r2SCAN ΔSCF run on amorphous oxide with a metal composition of In:Ga:Zn = 4:2:3, Zn atom (neighbours O at 1.91, 2.02, 2.14 and 2.22 Å; H at 1.76 Å; nearest metal Zn at 2.72 Å; 1.76 Å from the defect) at interstitial H (charge -1; as H on metal; nearest metals Zn at 1.8 Å, In at 1.9 Å, Zn at 3.0 Å, Zn at 3.1 Å and In at 3.2 Å) (remark: not checked against measurements; a learned potential made the glass; usually not the lowest form at this charge; without the cell's charged background, about 0.2 eV higher per unit of positive charge) finished: zinc 2p core-level binding energy minus its mean value in the film without defects = -0.35 eV
rev-vdW-DF2//r2SCAN+rVV10 run on α-cristobalite SiO2(101) with 4.9 single silanols per nm², etch step (*O)GeF3 + HF(g) → *OH + GeF4(g) (HF breaking the last Ge-O back bond; once the site has reacted with 2 HF; Ge in place of the reacting Si atom; the site also has a dative bond to *OH), 1.63 nm² cell (remark: r2SCAN+rVV10 missed its lab check on barriers; the reference surface relaxed to a lower form; the saddle covers only part of the step) finished: E_act (adsorbed reactants → TS) = 0.81 eV, transition state energy ETS referenced to the free reactants = 0.31 eV, ΔE_overall (maximum of later-state minus earlier-state energy, incl. desorption) = 0.81 eV
r2SCAN with HSE06 band edges run on Ge, Ga at a substitutional site (Ga_Ge), in the growth that favours it most, with chemical potentials relative to the elements of 0 eV for Ga and 0 eV for Ge (remark: an unsure finite-size correction; not checked against measurements) finished: E_form at the VBM (q = -1) = 0.19 eV, defect formation energy with EF halfway between the VBM and CBM = -0.19 eV
r2SCAN+rVV10//rev-vdW-DF2 run on surface reaction MoOF4_ads → MoOF3_ads + F_ads on single-crystal Mo(111) (remark: this method puts whole depositions too far uphill) finished: ΔE of reaction with adsorbates at infinite separation = -1.11 eV
optB88-vdW//rev-vdW-DF2 run on dissociation of (CH3)2NNH2* into CH3N(CH3)NH* and H* on N-terminated ε-TaN(10-11) (remark: the same calculation in rev-vdW-DF2 missed its lab check) finished: activation energy from the adsorbed reactant = 0.44 eV, transition-state energy referenced to the vapor-phase reactant = -1.70 eV
ωB97M-V//ωB97X-D3(BJ) run on gas-phase dissociative ionization e⁻ + MgMe(OH) → Mg(OH) + CH3⁺ + 2 e⁻ (remark: not checked against measurements) finished: thermochemical onset at 0 K = 12.58 eV
ωB97M-V//ωB97X-D3(BJ) run on the gas-phase dissociative ionization e⁻ + CCl3I → CCl2I⁺ + Cl + 2 e⁻ finished: thermochemical onset at 0 K = 10.68 eV
LAK on r2SCAN geometries run on non-crystalline InGaZnO4, In atom (bonded to 5 O at 2.06 to 2.20 Å), defect-free, quenched sample 5 (remark: such values missed their lab check, which had only other elements; a learned potential made the glass; the sign means little, as η is near 1) finished: ¹¹⁵In NMR quadrupolar coupling parameter C_Q = -75 MHz
PBEsol run on Y-substituted wurtzite AlN (16.7% cation-site substitution), (0001) film at -3% biaxial strain, one quasi-random Al40Y8N48 cell, single domain (remark: not checked against measurements) finished: elastic constant C11 = 326 GPa, elastic constant C12 = 162 GPa, elastic constant C13 = 125 GPa, elastic constant C33 = 328 GPa, elastic constant C44 = 70 GPa
ωB97M-V//ωB97X-D3(BJ) run on gas-phase dissociative ionization e⁻ + SiMe3(OPh) → SiMe2(OPh)⁺ + CH3 + 2 e⁻ (remark: not checked against measurements) finished: thermochemical onset at 0 K = 9.98 eV
r2SCAN run on amorphous oxide with a metal composition of In:Ga:Zn = 1:2:1, O atom (bonded to 1 In and 2 Ga; 3.19 Å from the defect) at an O vacancy holding two H (charge +2; as one H on metal and a hydroxyl; the missing O was bonded to 1 In, 2 Ga and 1 Zn; nearest metals Zn at 1.8 Å, In at 2.0 Å, Ga at 2.4 Å, Ga at 2.8 Å and Ga at 3.2 Å) (remark: not checked against measurements; a learned potential made the glass; includes a lasting rearrangement of the glass; without the cell's charged background, about 0.2 eV higher per unit of positive charge; with the core hole its sign may differ) finished: initial-state oxygen 1s core-electron binding energy minus its mean value in the film without defects = 0.09 eV, initial-state ΔBE(O 1s) vs. the same atom without the defect = 0.11 eV
r2SCAN+rVV10 run on a free-standing (110) film of 4 cation layers cut from non-polar orthorhombic (Pbcn) HfO2, indexed on a 4.9 × 5.7 × 5.2 Å cell, with 3 H2O taken up on each face per 39 Å² cell (remark: not checked against measurements) finished: tensile (+) or compressive (−) surface stress along the cell's 5.20 Å axis = -0.10 N/m, surface stress in the in-plane direction orthogonal to the 5.20 Å edge of the surface cell (positive values tensile) = 0.75 N/m, abs. shear surface stress (along the 5.20 Å cell axis) = 0.04 N/m
r2SCAN+rVV10 run on Ru(0001) + 1.3 S/nm² (adsorbed on the bare surface), reaction H2S(g) → S(surface) + H2(g), 0.76 nm² cell (remark: this method missed its lab check) finished: mean reaction energy between zero coverage and this coverage = -2.90 eV
r2SCAN run on surface vacancy V_Si on Hf/Si-terminated HfSi2(001) (C49 phase), ideal cut (remark: not checked against measurements; this ideal face wouldn't be stable in equilibrium) finished: attempt frequency ν0 (Vineyard) along [100] = 21 THz, size of the imaginary frequency along the reaction coordinate at the transition state, migration along [100] = 3.8 THz
HSE06 ΔSCF on r2SCAN geometries run on indium gallium oxide (amorphous, 2 In per 1 Ga), Ga atom (neighbours O at 1.81, 1.85, 1.85 and 1.99 Å; nearest metal In at 3.05 Å; 2.32 Å from the defect) at an O vacancy (charge +2; the missing O was bonded to 1 In and 2 Ga; nearest metals Ga at 2.3 Å, Ga at 2.4 Å, In at 2.4 Å, Ga at 3.1 Å and Ga at 3.1 Å) (remark: not checked against measurements; a learned potential made the glass; the structure isn't a minimum in HSE06; includes a lasting rearrangement of the glass; without the cell's charged background, about 0.2 eV higher per unit of positive charge) finished: gallium 2p core-level binding energy minus its mean value in the film without defects = 0.70 eV
PBEsol + Boltzmann transport with electron-phonon scattering run on MoPt (space group Pmma), axes b < a < c (remark: the same calculation in r2SCAN missed its lab check) finished: ρa(295 K), phonon-limited = 17.8 μΩ·cm, phonon-limited electrical resistivity along b at 295 K = 16.1 μΩ·cm, ρc(295 K), phonon-limited = 35.9 μΩ·cm, 295 K lattice-scattering resistivity ρph (harmonic mean over the three principal axes) = 20.5 μΩ·cm, carrier mean free path of the electrons at 295 K, as the ρλ product over the electron-phonon resistivity = 4.46 nm
B2GP-PLYP-D3(BJ)//ωB97X-D3(BJ) run on gas-phase ion-pair formation e⁻ + AlMe2(SiH3) → AlMe2⁺ + SiH3⁻ + e⁻ (remark: not checked against measurements) finished: thermochemical onset at 0 K = 7.83 eV
r2SCAN+rVV10 run on polar orthorhombic HfO2 (space group 29) with cation-site Mg at 6.25% and compensating O vacancies on 3.12% of the O sublattice, (001) film at +2% biaxial strain, one quasi-random Hf30Mg2O62 cell finished: density = 9.756 g/cc, effective polar vibrational mode frequency = 285 cm⁻¹
r2SCAN with HSE06 band edges run on HfZrO4 (space group P2_1), C substituting for Zr (C_Zr), an ordered alloy, with the pure elements as reservoirs (remark: not checked against measurements) finished: defect formation energy with EF halfway between the VBM and CBM = 9.27 eV, ground-state defect charge for EF − EV = Eg/2 = 0.00 e
rev-vdW-DF2 run on SiH2OC(CH3)(CHC(CH3)(O)) adsorbed on Co/Si-terminated CoSi(100) finished: net atoms-in-molecules (AIM) charge of the adsorbate = -1.24 e, work function shift on adsorption at 1 adsorbate per 1.17 nm² = -0.08 eV, highest-frequency harmonic mode of the adsorbate = 3057 cm⁻¹
r2SCAN run on Σ43 (335)[1-10] symmetric tilt grain boundary in diamond-cubic Si (remark: not checked against measurements; the cut leaves faces that lie above the crystal's plain ones; may depend on the cell's size) finished: separation energy = 2.88 J/m2
HSE06+rVV10 on r2SCAN+rVV10 geometries run on lone potassium adatom on suspended monolayer graphene with a carbon monovacancy (remark: not checked against measurements) finished: energy barrier for passing through the monolayer from the landing site = 9.03 eV
HSE06 run on beta-Ga2O3 (space group C2/m), Zn substituting for Ga (Zn_Ga), charge 0, spin 1/2, on the Ga site with 4 O at a mean 1.84 Å, about Cs symmetry, nucleus: Ga with 6 O at 1.88 to 2.10 Å, 4.35 Å from the atom with the most spin, mean of 2 alike (remark: the sign means little, as η is near 1) finished: nuclear quadrupole coupling constant (NQCC) of gallium-69 = 16.4 MHz, asymmetry of the EFG tensor = 0.99
r2SCAN+rVV10 run on single Ga atom on freestanding 1H-WSe2 monolayer with an Se divacancy formed by removing the top and bottom Se atoms of one column, at the transition state for passing through finished: normal distance to the central plane of the 2D layer = 1.04 Å, Bader charge of Ga = 0.05 e, local magnetic moment on the Ga atom from Hirshfeld partitioning = 0.10 μ_B, spin moment of the whole cell (N↑ − N↓) = 1 μ_B, d_min(Ga–W) = 2.41 Å, sheet deformation energy = 4.06 eV